Computed values

Compound & Symmetry & Functional & Volume [Å³ per atom] \\
\hline
MgYPdAg & F-43m, No. 216 & SevenNet-l3i5 (machine-learned potential) & 20 \\
Ge2Bi2Se5 & R3m, No. 160 & rVV10 & 28 \\
CuIr2 & P-3m1, No. 164 & vdW-DF3-opt1 & 13 \\
RuNiRh & I4mm & TM & 13 \\